Calculated properties

MACE-MPA-0 (machine-learned potential) predicts that intermetallic MgLaRu (P6̄2m, hexagonal) has a volume of 22.2 Å³/atom.